compound, case, method, remark, result
vacant O site near the interface of orthorhombic-phase HfO2(100) on amorphous SiO2, "0.3 Å into the orthorhombic HfO2 from interface 2, at a site bonded to 2 Hf + 1 Si, Fermi level at the VBM of orthorhombic HfO2, against O2 molecules", r2SCAN, one site in one model; not checked against measurements, formation energy (charge 0) 5.80 eV; formation energy (charge -1) 10.15 eV; formation energy (charge -2) 14.86 eV
CH3CH2O adsorbed on Mo(110) precovered with 1.7 C6H6 per nm², 1.75 nm² cell, RPBE//rev-vdW-DF2, the same calculation in rev-vdW-DF2 missed its lab check on clean surfaces, "formation energy (against CH4(g), H2O(g) and H2(g)) 1.26 eV"